At the RPBE level, Si substituting for Al at the Σ5 (310)[001] symmetric tilt grain boundary in L12 Al3Sc (one solute atom per 1.06 nm²) (remark: not checked against measurements) shows a solute binding energy at the most stable site relative to a substitutional site in bulk Al3Sc, negative if bound of -0.50 eV.

At the ωB97X-D3(BJ) level, gaseous Fe(iPr-amd)⁻ (quintet, anion of: (N,N'-diisopropylacetamidinato)iron) shows a shortest central atom–ligand distance d(Fe–N) of 2.172 angstrom, a longest center-to-ligand Fe–N distance of 2.180 angstrom and a N-Fe-N bond angle of 61 °.

At the r2SCAN meta-GGA level, a Zn atom (neighbours O at 1.94, 2.02, 2.03 and 2.11 Å; H at 1.89 Å; nearest metal Zn at 2.80 Å; 1.89 Å from the defect) at interstitial H (charge 0; as H on metal; nearest metals Zn at 1.8 Å, Zn at 1.9 Å, Ga at 2.5 Å, Ga at 3.2 Å and Zn at 3.5 Å) in gallium zinc oxide (amorphous, 1 Ga per 1 Zn) (remark: a learned potential made the glass; the structure isn't a minimum in HSE06; the isotropic part lacks core polarization; this form is never the stable one in HSE06) shows an a_iso(⁶⁷Zn) of -28.4 MHz, a principal ⁶⁷Zn HFCC (smallest in magnitude) of -19.2 MHz, a ⁶⁷Zn hyperfine principal value (intermediate in magnitude) of -28.5 MHz and a largest-magnitude principal value of the ⁶⁷Zn hyperfine tensor of -37.5 MHz.

According to RPBE at r2SCAN's lattice, a N-on-O antisite defect complexed with an O-on-N antisite defect in sinoite (Si2N2O) (charge -2, C1 symmetry, atom: the defect's O, with 2 Si as neighbours) (remark: the structure may be metastable in r2SCAN) has an Einstein wavenumber ν̃_E in the stiffest direction with the remaining atoms held fixed of 546 cm⁻¹.

At the CCSD(T)//ωB97X-D3(BJ) level, the gas-phase dissociative electron attachment e⁻ + SiF3(OMe) → SiF2(OMe)⁻ + F (remark: not checked against measurements) shows a reaction threshold energy from thermochemistry at 0 K of 5.06 eV.

According to PBE0-D3(BJ)/SMD//B3LYP-D4, the aqueous cleavage of the Sn-O bond of Sn(OH)3-OZn(OH)(H2O)2 (a cluster model of an oxide of In, Ga, Zn or Sn, such as IGZO or ITO) by acid hydrolysis with H3O⁺ (3 additional explicit water molecules, 1 M etchant, hydrolysis) (remark: this method missed its lab check; includes the metal's uptake of water; the metal may hold too few waters; forms with a further bridge, which can be much lower, were left out) has a complexation free energy at 25 °C (reactant complex minus separated reactants) of -108.5 kJ mol⁻¹, a Gibbs free energy of activation for Sn–O bond cleavage at 25 °C relative to the separated reactants of -42.5 kJ mol⁻¹ and a relative Gibbs energy of the post-reaction complex (25 °C, separated reactants as zero) of -87.9 kJ mol⁻¹.

According to HSE06 on r2SCAN+rVV10 geometries, wurtzite-phase GaN ((0001) growth plane, +3% biaxial strain) (remark: this method missed its lab check) has a computed energy band gap of 2.85 eV.

According to HSE06 on r2SCAN+rVV10 geometries, polar o-Hf0.5Zr0.5O2 with 3.12% of the cations replaced by Sr and 1.56% of the O sites left vacant as compensation (zero stress, single Zr16Hf15SrO63 SQS, homogeneous polarization switching via Pbcm, O ions crossing the cation planes) (remark: not checked against measurements) has a switching barrier E_b of 174.7 meV per formula unit.

According to r2SCAN+rVV10//rev-vdW-DF2, the step HCl(ad) + O(ad) → OH(ad) + Cl(ad) on the Ni termination of δ-Ni2Si(100) in the b < a < c cell setting (remark: not checked against measurements) has a reaction energy at infinite separation of the adsorbed species of -1.26 eV.

At the r2SCAN+rVV10 + spin-orbit coupling level, SH on Se's site in free-standing monolayer InSe (remark: such values missed their lab check) shows a transition level (1-/1+) above E_v of 1.38 eV, a transition level (1-/1+) below E_c of 0.67 eV and a position of the +1/-1 defect transition level relative to E_vac of -4.86 eV.

According to rev-vdW-DF2, CH2OH adsorbed on Al/Rh-terminated RhAl(110) (remark: this method missed its lab check) has an energy of formation from CH4(g), H2O(g) and H2(g) of 0.99 eV.

According to r2SCAN meta-GGA, Ce-substituted Pca2₁ HfO2, 6.25% of cation sites ((111)-oriented film at +2% biaxial strain, single Hf30Ce2O64 special quasirandom structure) (remark: not checked against measurements) has a computed energy band gap (counting any defect levels) of 2.27 eV.